DFT results

orthorhombic Ca3In2P4 (space group Pnnm); r2SCAN shifted to the HSE06 gap; long-wavelength refractive index: 2.96; high-frequency dielectric constant ε∞: 8.77; n(589 nm): 3.34; birefringence Δn at long wavelengths: 0.118; optical birefringence at 589 nm: 0.222; absorption threshold for vertical transitions at α = 1 μm⁻¹: 1.65 eV
triclinic Cs3La(N3)6 (space group P-1); r2SCAN shifted to the HSE06 gap; long-wavelength refractive index: 1.83; high-frequency dielectric constant ε∞: 3.34; n(589 nm): 1.87; birefringence Δn at long wavelengths: 0.366; optical birefringence at 589 nm: 0.402; Abbe number Vd: 25
triclinic C19H13Cl2NO2S (space group P-1); r2SCAN+rVV10 shifted to the HSE06 gap; long-wavelength refractive index: 1.78; high-frequency dielectric constant ε∞: 3.18; n(589 nm): 1.82; birefringence Δn at long wavelengths: 0.216; optical birefringence at 589 nm: 0.239; Abbe number Vd: 26
orthorhombic CaMnOSe (space group Cmc21); r2SCAN shifted to the HSE06 gap; long-wavelength refractive index: 2.22; high-frequency dielectric constant ε∞: 4.94; n(589 nm): 2.34; birefringence Δn at long wavelengths: 0.101; optical birefringence at 589 nm: 0.142; Abbe number Vd: 13
monoclinic CdNpBr6 (space group C2/m); r2SCAN+rVV10 shifted to the HSE06 gap; long-wavelength refractive index: 1.99; high-frequency dielectric constant ε∞: 3.96; n(589 nm): 2.07; birefringence Δn at long wavelengths: 0.065; optical birefringence at 589 nm: 0.084; Abbe number Vd: 16
tetragonal Li3NiOF3 (space group P4/mmm); r2SCAN+U shifted to the HSE06 gap; long-wavelength refractive index: 1.61; high-frequency dielectric constant ε∞: 2.59; n(589 nm): 1.63; birefringence Δn at long wavelengths: 0.120; optical birefringence at 589 nm: 0.137; Abbe number Vd: 41
rhombohedral K2SrCr2O8 (space group R-3m); r2SCAN shifted to the HSE06 gap; long-wavelength refractive index: 1.94; high-frequency dielectric constant ε∞: 3.78; n(589 nm): 2.01; birefringence Δn at long wavelengths: 0.009; optical birefringence at 589 nm: 0.012; Abbe number Vd: 20
lanarkite (Pb2O(SO4)); r2SCAN shifted to the HSE06 gap; long-wavelength refractive index: 1.95; high-frequency dielectric constant ε∞: 3.81; n(589 nm): 1.99; birefringence Δn at long wavelengths: 0.069; optical birefringence at 589 nm: 0.075; Abbe number Vd: 31 [experiment: refractive index 1.99 (lanarkite, at 589 nm, single tabulated index)]